Computed values

compound & space group & method & result \\
\hline
orthorhombic Cu3MnSe2S2 & Cmm2, #35 & DFT (r2SCAN) & Bader partial charge averaged over Cu sites 0.52 e; Bader partial charge averaged over Mn sites 1.03 e; Bader partial charge averaged over Se sites -0.56 e; Bader partial charge averaged over S sites -0.73 e \\
C16H15FN2O4 & P-1 & r2SCAN+rVV10 & main component Vzz of the EFG tensor at F 27.5 ×10²¹ V/m²; electric field gradient asymmetry η at the fluorine nucleus 0.19 \\
hexagonal LaZnGa & P63/mmc, #194 & DFT (r2SCAN) & formation energy per atom -0.60 eV per atom \\
hexagonal SrNiAs & P63/mmc, #194 & DFT (r2SCAN) & real permittivity ε′ at 633 nm 1.2; optical dielectric constant (imaginary part, 633 nm) 5.9 \\
triclinic C17H16O2 & P-1, #2 & r2SCAN+rVV10 & occupation n_2p per C atom 2.8; mean energy of the filled carbon 2p states measured from the valence band edge -4.39 eV; occupation n_1s per H atom 0.7; mean energy of the filled hydrogen 1s states measured from the valence band edge -5.53 eV; occupation n_2p per O atom 4.7; mean energy of the filled oxygen 2p states measured from the valence band edge -4.20 eV \\
monoclinic BaLaBS4 & P21/m, #11 & DFT (r2SCAN) & elastic stiffness constant C44 30.5 GPa; elastic stiffness constant C55 25.5 GPa; elastic stiffness constant C66 16.3 GPa; elastic stiffness constant C15 -22.5 GPa; elastic stiffness constant C25 0.6 GPa; elastic stiffness constant C35 -1.2 GPa \\
tetragonal LaUO2Cl2 & P4mm, #99 & r2SCAN+U & cell volume per atom 19.2 A^3/atom \\
monoclinic BaAsN & C2/m, #12 & r2SCAN+rVV10 & occupation n_2p per N atom 3.3; occupied N 2p band centre relative to EF -7.35 eV \\
trigonal La2H2TeSe & P-3m1, #164 & DFT (r2SCAN) & mean energy of the filled tellurium 5s states measured from the valence band edge -9.62 eV; occupation n_5p per Te atom 4.5; mean energy of the filled tellurium 5p states measured from the valence band edge -1.17 eV; occupation n_4p per Se atom 4.6; mean energy of the filled selenium 4p states measured from the valence band edge -1.82 eV \\
tetragonal Co2IrPd & P4/mmm, #123 & DFT (r2SCAN) & minimum Co–Ir interatomic distance 2.60 Å; minimum Co–Pd interatomic distance 2.66 Å \\
Pd2PtSn8 & P-1 & DFT (r2SCAN) & Bader partial charge averaged over Pd sites -0.74 e; Bader partial charge averaged over Pt sites -1.19 e; Bader partial charge averaged over Sn sites 0.33 e \\
orthorhombic Cu2CoSiS4 & Pmn21, #31 & r2SCAN shifted to the HSE06 gap & refractive index extrapolated to infinite wavelength 2.64; ion-clamped dielectric constant 6.96; n(589 nm) 2.97; zero-frequency electronic birefringence Δn(0) 0.111; optical anisotropy Δn (589 nm) 0.184; direct absorption onset at α = 1 μm⁻¹ 2.35 eV \\